PBEsol run on BiGaO3 (space group Pcca), (001) surface, 14.9 Å film finished: surface energy = 1.3 J/m²
r2SCAN run on trigonal MgHf2Ni4Al (10-10) surface (space group P-3m1, #164), slab thickness = 10.7 Å finished: surface energy = 2.5 J/m²
PET-OMat-S (machine-learned potential) run on monoclinic ordered Zr0.5Ti0.5O2 (001) surface (space group P2_1, #4), slab thickness = 5.1 Å finished: surface energy = 2.0 J/m²
PBEsol run on monoclinic Ti3CuGa3 (001) surface (space group C2/m, #12), slab thickness = 13.4 Å finished: surface energy = 1.9 J/m²
PBEsol run on orthorhombic cobalt arsenide sulfide (CoAsS) (space group Pmn2_1, #31), (010) slab, slab thickness = 18.1 Å finished: surface energy = 1.9 J/m²
LDA run on monoclinic Pb6S5 (110) surface (space group C2/m, #12), slab thickness = 11.8 Å (remark: doubtful: it includes the strain energy of another functional's geometry) finished: surface energy = 0.4 J/m²
r2SCAN run on TlGeSbBr6 (space group P312), (11-20) surface, 7.1 Å film finished: surface energy = 0.1 J/m²
r2SCAN run on hcp titanium (10-11) surface, slab thickness = 6.6 Å finished: surface energy = 2.1 J/m² [expt.: Ti (P63/mmc): mean surface energy = 1.7 J/m²]
r2SCAN run on monoclinic Ta2S3 (110) surface (space group P2_1/m, #11), slab thickness = 8.6 Å finished: surface energy = 1.5 J/m²
r2SCAN run on HfZr4C4N (space group I4/mmm), (110) surface, 9.3 Å film finished: surface energy = 1.7 J/m²
HSE06 run on tetragonal YAuBi2 (100) surface (space group P4/nmm, #129), slab thickness = 9.2 Å (remark: doubtful: it includes the strain energy of another functional's geometry) finished: surface energy = 0.7 J/m²
r2SCAN run on MgAgCl3 (space group P21/m), (110) surface, 13.1 Å film (remark: doubtful: it includes the strain energy of another functional's geometry) finished: surface energy = 0.2 J/m²